Computed values

Crystal; Space group; Theory; Result
Ca₂Sn₃Bi₃; P-62m, No. 189; r2SCAN+rVV10; "C11 67.9 GPa; C12 30.7 GPa; C13 19.8 GPa; C33 86.9 GPa; C44 21.8 GPa"
Ca₂ScZrSb₄; P2/m, No. 10; r2SCAN+rVV10; "C11 90.3 GPa; C12 31.2 GPa; C13 47.2 GPa; C22 90.4 GPa; C23 47.4 GPa; C33 81.5 GPa"
CeNi5; P6/mmm; r²SCAN; "C11 245 GPa; C12 124 GPa; C13 103 GPa; C33 313 GPa; C44 72.5 GPa"
Dy2Al3Si2; C2/m; r²SCAN; "C44 93.9 GPa; C55 71.2 GPa; C66 71.5 GPa; C15 4.8 GPa; C25 3.3 GPa; C35 3.3 GPa"
Sr2CaMoO6; C2/m; r²SCAN; "C11 227 GPa; C12 60.1 GPa; C13 90.8 GPa; C22 207 GPa; C23 95.2 GPa; C33 209 GPa"
Ti₃Cu₂Ga₄; C2/m, No. 12; r²SCAN; "C44 90.3 GPa; C55 80.7 GPa; C66 88.1 GPa; C15 -12.0 GPa; C25 -6.5 GPa; C35 -17.4 GPa"
Sc₄PtAu₃; Pmm2, No. 25; r²SCAN; "C11 126 GPa; C12 86.5 GPa; C13 83.2 GPa; C22 172 GPa; C23 108 GPa; C33 182 GPa"
BaGa₂(P₂O₇)₂; P-1, No. 2; r²SCAN; "C45 -0.2 GPa; C46 -1.0 GPa; C56 -2.3 GPa"
V12IrSn3; Pmmm; r²SCAN; "C11 275 GPa; C12 80.0 GPa; C13 71.6 GPa; C22 273 GPa; C23 65.8 GPa; C33 282 GPa"
La₄MgAg; P4/mmm, No. 123; r²SCAN; "C11 55.0 GPa; C12 20.2 GPa; C13 26.1 GPa; C33 38.4 GPa; C44 29.0 GPa; C66 22.7 GPa"
NdPdSb; P63/mmc; r²SCAN; "C11 167 GPa; C12 101 GPa; C13 54.8 GPa; C33 103 GPa; C44 35.8 GPa"
TcAl₁₂; Im-3, No. 204; r²SCAN; "C11 204 GPa; C12 52.3 GPa; C44 86.8 GPa"
Zr₃Fe₂Pd₂As₄; Pm, No. 6; r²SCAN; "C44 62.3 GPa; C55 54.9 GPa; C66 81.0 GPa; C15 -3.3 GPa; C25 -3.2 GPa; C35 -10.1 GPa"
Y2Ag7Al3; P2/m; r²SCAN; C46 0.1 GPa
Ba₅P₂O₂; Fmmm, No. 69; r2SCAN+rVV10; "C11 73.1 GPa; C12 17.1 GPa; C13 33.1 GPa; C22 71.7 GPa; C23 37.4 GPa; C33 68.3 GPa"
Zr₂Sn; Pnma, No. 62; r²SCAN; "C11 174 GPa; C12 101 GPa; C13 49.9 GPa; C22 174 GPa; C23 78.1 GPa; C33 200 GPa"